Calculated properties

| Formula | Case | Functional | Remark | Result |
|---|---|---|---|---|
| vapor-phase ligand metathesis of MoO2Br2 with AlH3 giving MoH(O)2Br and AlH2Br | - | transition-state theory with Eckart tunneling on CCSD(T)//ωB97X-D3(BJ) | not checked against measurements; in ωB97M-V at 300 °C it's limited by collisions, so only an upper bound; overstated, as the saddle lies below the reactants; its basis overbinds saddles with such heavy atoms, so the barrier is probably too low | common logarithm of the high-pressure limiting rate coefficient in cm³ molecule⁻¹ s⁻¹ at 100 °C -9.4; common logarithm of the high-pressure limiting rate coefficient in cm³ molecule⁻¹ s⁻¹ at 200 °C -9.3; common logarithm of the high-pressure limiting rate coefficient in cm³ molecule⁻¹ s⁻¹ at 300 °C -9.3; common logarithm of the high-pressure limiting rate coefficient in cm³ molecule⁻¹ s⁻¹ at 400 °C -9.5 |
| the gas-phase dissociative electron attachment e⁻ + Se(SiH3) → Se⁻ + SiH3 | - | ωB97M-V//ωB97X-D3(BJ) | not checked against measurements | 0 K thermochemical limit for the reaction 1.21 eV |
| surface decomposition of CH3CH(CH3)NCHCH* to CH3C(CH3)NCHCH* + H* on the Si termination of NiSi2(111) | - | harmonic transition-state theory on optB88-vdW//rev-vdW-DF2 | the same calculation in rev-vdW-DF2 missed its lab check on barriers | log10 of the forward rate constant in s⁻¹ at 200 °C -1.1; log10 of the forward rate constant in s⁻¹ at 300 °C 1.3; log10 of the forward rate constant in s⁻¹ at 400 °C 2.9; log10 kb (s⁻¹ per site, unit coverages) at 300 °C 8.5 |
| reaction H2* + Cl* → HCl* + H* on Si-terminated C49-TiSi2(021) (axes a < c < b) | - | harmonic transition-state theory on optB88-vdW//rev-vdW-DF2 | the same calculation in rev-vdW-DF2 missed its lab check on barriers | common logarithm of the rate constant of the forward reaction in s⁻¹ per site, at 200 °C and unit coverages -5.2; common logarithm of the rate constant of the forward reaction in s⁻¹ per site, at 300 °C and unit coverages -2.6; common logarithm of the rate constant of the forward reaction in s⁻¹ per site, at 400 °C and unit coverages -0.8; log10 kb (s⁻¹ per site, unit coverages) at 300 °C 7.7 |
| polar orthorhombic (Pca21) HfO2 with Al on 6.25% of the cation sites and compensating vacancies on 1.56% of the O sites | (111) film at +1% biaxial strain, one quasi-random Hf30Al2O63 cell | DFT-r2SCAN | not checked against measurements | mean static dielectric constant at fixed strain 24.0; static dielectric constant normal to the film at fixed strain 24.8; mean optical dielectric constant 4.60; static dielectric tensor component ε11 at fixed strain, with 1 along the long axis a 19.6; εb at fixed strain (static) 25.8; static relative permittivity εr along the polar c-axis at constant strain 26.6 |
| dissociative electron capture by gaseous GeH3Br to give GeH3 + Br⁻ | - | B2GP-PLYP-D3(BJ)//ωB97X-D3(BJ) | not checked against measurements | 0 K thermochemical limit for the reaction 0.27 eV |
| silanol-terminated alpha-cristobalite SiO2 (101) surface, 4.9 OH nm⁻², all single silanols | etch step (*O)3SiF + HF(g) → (*O)2SiF2 + *OH (HF breaking the Si-O back bond, with a neighbouring group of the surface as the proton's relay), 1.63 nm² surface cell | ωB97M-V//r2SCAN+rVV10 with a CCSD(T) cluster correction | r2SCAN+rVV10 missed its lab check on barriers | activation energy from the adsorbed state 2.03 eV; transition-state energy relative to the separated reactants 1.44 eV; reverse barrier 1.13 eV |
| reaction Ru(acac)2(CO)2(g) + 4 [AlH(CH3)2]2(g) → RuAl6(s) + 2 Al(acac)(CH3)2(g) + 2 CO(g) + 4 H2(g) + 12 CH3(g) | acac: acetylacetonate | rev-vdW-DF2 | this method missed its lab check, putting depositions too far uphill | reaction energy (electronic) 19.60 eV; ΔG_rxn (200 °C, each gas at 1 bar) 8.53 eV; ΔG_rxn (300 °C, each gas at 1 bar) 6.53 eV; ΔG_rxn (400 °C, each gas at 1 bar) 4.53 eV |